With one-shot HSE06 on r2SCAN+rVV10 orbitals and geometries, we obtain for a free-standing (011) film of 8 cation layers cut from polar orthorhombic (Pca21) ZrO2 (polar axis c, with 1 × (O replaced by NH) on each face per 38 Å² cell, faces named by its polarization as cut) (remark: not checked against measurements; the film left that phase as it relaxed, and what it became depends on the search) an area-normalized excess energy ΔE/2A (average of both faces, relative to the crystal and free NH3 and H2O at 0 K) of 1.667 J/m² and an excess energy over the bulk monoclinic (P21/c) polymorph and free NH3 and H2O molecules at 0 K of 554.3 meV per cation.